At the r2SCAN level, Fe2Ni8Si (C2/m, No. 12) shows a Bader volume averaged over Fe sites of 10.2 Å³, a Bader volume averaged over Ni sites of 10.8 Å³ and a Bader volume averaged over Si sites of 11.2 Å³.

According to r²SCAN+rVV10, HgAl2Cl8 (C2/c, No. 15) has a Bader volume averaged over Hg sites of 20.1 Å³, a Bader volume averaged over Al sites of 4.6 Å³ and a Bader volume averaged over Cl sites of 32.4 Å³.

At the r²SCAN+rVV10 level, C10H10N2O4 (P-1, No. 2) shows a Bader volume averaged over C sites of 8.3 Å³, a Bader volume averaged over H sites of 6.0 Å³, a Bader volume averaged over O sites of 14.8 Å³ and a Bader volume averaged over N sites of 19.9 Å³.

According to r2SCAN, Ra2YRuO6 (Fm-3m, No. 225) has a Bader volume averaged over Ra sites of 24.8 Å³, a Bader volume averaged over Y sites of 11.9 Å³, a Bader volume averaged over Ru sites of 9.8 Å³ and a Bader volume averaged over O sites of 13.2 Å³.

At the r2SCAN level, A-type Y2O3 (P-3m1, No. 164) shows a Bader volume averaged over Y sites of 12.5 Å³ and a Bader volume averaged over O sites of 14.2 Å³.

At the r2SCAN level, K2MgZnF6 (P4/mmm) shows a Bader volume averaged over K sites of 17.2 Å³, a Bader volume averaged over Mg sites of 4.4 Å³, a Bader volume averaged over Zn sites of 8.3 Å³ and a Bader volume averaged over F sites of 13.7 Å³.

At the r2SCAN level, Ba7PtAu4 (Cm, No. 8) shows a Bader volume averaged over Ba sites of 34.3 Å³, a Bader volume averaged over Pt sites of 43.3 Å³ and a Bader volume averaged over Au sites of 47.9 Å³.

According to r2SCAN, TiNbCP (P-6m2, No. 187) has a Bader volume averaged over Ti sites of 8.6 Å³, a Bader volume averaged over Nb sites of 12.1 Å³, a Bader volume averaged over C sites of 12.7 Å³ and a Bader volume averaged over P sites of 18.8 Å³.

At the r2SCAN level, RbVO(SO4)2 (P2_12_12_1, No. 19) shows a Bader volume averaged over Rb sites of 27.5 Å³, a Bader volume averaged over V sites of 6.6 Å³, a Bader volume averaged over S sites of 3.6 Å³ and a Bader volume averaged over O sites of 15.9 Å³.

According to r2SCAN, Cu4Ti7S16 (R3m) has a Bader volume averaged over Cu sites of 12.8 Å³, a Bader volume averaged over Ti sites of 8.9 Å³ and a Bader volume averaged over S sites of 23.8 Å³.

According to r2SCAN, Cr4GaC2S (P-6m2, No. 187) has a Bader volume averaged over Cr sites of 9.2 Å³, a Bader volume averaged over Ga sites of 18.9 Å³, a Bader volume averaged over C sites of 10.7 Å³ and a Bader volume averaged over S sites of 16.7 Å³.

According to r2SCAN, MgCu4Zn2 (I4/mmm) has a Bader volume averaged over Mg sites of 6.1 Å³, a Bader volume averaged over Cu sites of 15.6 Å³ and a Bader volume averaged over Zn sites of 13.0 Å³.

According to r2SCAN, CaRh4As2 (P4_2/mnm, No. 136) has a Bader volume averaged over Ca sites of 12.8 Å³, a Bader volume averaged over Rh sites of 16.8 Å³ and a Bader volume averaged over As sites of 16.8 Å³.

At the r2SCAN level, Cr3Fe2Si2 (R3m, No. 160) shows a Bader volume averaged over Cr sites of 10.3 Å³, a Bader volume averaged over Fe sites of 11.4 Å³ and a Bader volume averaged over Si sites of 12.3 Å³.

At the r²SCAN+rVV10 level, Sr2AuP (P2_1/m, No. 11) shows a Bader volume averaged over Sr sites of 19.6 Å³, a Bader volume averaged over Au sites of 35.0 Å³ and a Bader volume averaged over P sites of 35.7 Å³.

According to r2SCAN, KSbP2S6 (P2_1, No. 4) has a Bader volume averaged over K sites of 21.9 Å³, a Bader volume averaged over Sb sites of 22.6 Å³, a Bader volume averaged over P sites of 11.0 Å³ and a Bader volume averaged over S sites of 31.7 Å³.